DFT results

Task: estimate the r2SCAN+rVV10 result for Cl replacing Ge in GeAs2Te4 (R-3m) (1 in 4).
Answer: substitution energy 0.10 eV

Task: estimate the PET-OMAD-S (machine-learned potential) result for Ag replacing Zr in ZrS (P4/nmm) (1 in 16).
Answer: substitution energy 2.58 eV

Q: What does HSE06+D3(BJ) give for As replacing Te (site 5 of 5) in Hf3STe5 (P3m1) (1 in 20) (remark: doubtful: it includes the strain energy of another functional's geometry)?
A: The substitution energy is 1.22 eV.

Q: What does r2SCAN give for Cu substituting for Ir (4-fold site) in Mg2MnIr5B2 (P4/mbm) (1 in 20) (remark: not the ground state)?
A: The substitution energy is 0.94 eV.

Task: estimate the PBEsol result for La substituting for Lu in Lu2Si2O7 (C2/m) (1 in 6).
Answer: substitution energy 0.16 eV

Task: estimate the r2SCAN result for Tl substituting for Hg in Cd3HgSe4 (Pmn21) (1 in 4).
Answer: substitution energy 0.42 eV

Task: estimate the SG4 result for P replacing C (site 1 of 2) in Nb2VCN2 (Pm) (1 in 4) (remark: doubtful: it includes the strain energy of another functional's geometry).
Answer: substitution energy 0.35 eV

Q: What does HSE06 give for Pb substituting for Ga (next to 6 Ga, 1 Pd and 7 Ru) in Ru5PdGa6 (C2/m) (1 in 12)?
A: The substitution energy is 2.18 eV.

Q: What does HSE06 give for Li replacing Ag in Pd6AgSb (P4/mmm) (1 in 4)?
A: The substitution energy is -0.90 eV.

Task: estimate the PBEsol result for Bi replacing Sn in AuSn2 (C2/c) (1 in 16).
Answer: substitution energy 0.26 eV

Task: estimate the PBEsol result for Si replacing Ge (3-fold site) in Ca3Pt2Rh2Ge4 (C2/m) (1 in 12).
Answer: substitution energy -0.19 eV

Q: What does r2SCAN give for P replacing O in tetragonal zircon BiVO4 (I4_1/amd) (1 in 24)?
A: The substitution energy is 5.80 eV.

Q: What does PBEsol give for Cl replacing Se (site 1 of 3) in BaYBSe4 (P2_1/m) (1 in 16)?
A: The substitution energy is -0.19 eV.

Q: What does r2SCAN give for Al replacing In (site 1 of 2) in Ag2In (P-62m) (1 in 9)?
A: The substitution energy is -0.03 eV.

Q: What does HSE06 give for Ga replacing Sn in a sheet of HfMoSn2Se8 (1 in 6) (remark: doubtful: the cells may differ in a second way, such as a distortion that only some of them made, so their differences needn't come from the stated change)?
A: The substitution energy is -0.27 eV.

Q: What does PET-OMAD-S (machine-learned potential) give for Na replacing Pb (site 4 of 4) in Pb4Sn3Se2Te5 (Cm) (1 in 12)?
A: The substitution energy is -0.85 eV.

Q: What does HSE06+D3(BJ) give for P replacing Se (next to 3 Mo) in NbMoS3Se (Cm) (1 in 6)?
A: The substitution energy is 1.47 eV.

Task: estimate the HSE06 result for Au replacing Mg in Ca3MgO4 (Pmmm) (1 in 4) (remark: doubtful: it includes the strain energy of another functional's geometry).
Answer: substitution energy 5.63 eV

Q: What does r2SCAN give for Fe replacing Pt in cubic Laves phase EuPt2 (1 in 16)?
A: The substitution energy is 1.49 eV.

Task: estimate the optB88-vdW result for Sb substituting for Cd in Cd2GeAs4 (Pnma) (1 in 8) (remark: doubtful: it includes the strain energy of another functional's geometry).
Answer: substitution energy 1.17 eV

Task: estimate the PBEsol result for Bi replacing Te (site 4 of 8) in Mg3Cd5Te8 (Pm) (1 in 16).
Answer: substitution energy 2.17 eV

Task: estimate the HSE06 result for Sb substituting for Se (next to 2 Cu and 3 Sc) in ScCuSe2 (P2/m) (1 in 16) (remark: doubtful: it includes the strain energy of another functional's geometry).
Answer: substitution energy 2.98 eV

Q: What does PBEsol+D3(BJ) give for Ge replacing Ga (site 2 of 2) in InGa2Al3Sb6 (Cm) (1 in 6) (remark: doubtful: it includes the strain energy of another functional's geometry)?
A: The substitution energy is 0.79 eV.

Task: estimate the PBEsol result for Fe replacing Rh in BaRh2P2 (I4/mmm) (1 in 10).
Answer: substitution energy 0.09 eV

Task: estimate the r2SCAN result for Ca replacing La in La2NiAl4Ge2 (I4/mmm) (1 in 8).
Answer: substitution energy 0.43 eV

Q: What does PET-OMat-S (machine-learned potential) give for Nb replacing Ti in TiMoAuAl (Pmmm) (1 in 8)?
A: The substitution energy is 0.58 eV.

Q: What does r2SCAN give for In replacing Ga in AgZn2GaSe4 (Pm) (1 in 4)?
A: The substitution energy is -0.09 eV.

Q: What does r2SCAN give for Cl substituting for S (site 1 of 2) in Cd5S3Se2 (Immm) (1 in 9)?
A: The substitution energy is -0.57 eV.

Task: estimate the PBEsol result for K substituting for Sr in SrNiSn3 (I4mm) (1 in 5).
Answer: substitution energy 1.32 eV

Q: What does r2SCAN+D3(BJ) give for Se replacing Sn in ordered chalcopyrite ZnSnP2 (1 in 10)?
A: The substitution energy is 2.60 eV.

Q: What does PBEsol give for P replacing C (site 3 of 4) in Hf2TiC3 (P-3m1) (1 in 24)?
A: The substitution energy is 0.81 eV.

Task: estimate the r2SCAN result for Bi replacing Te (next to 3 Cd and 1 Mg) in MgCd3S3Te (Cm) (1 in 4).
Answer: substitution energy 2.11 eV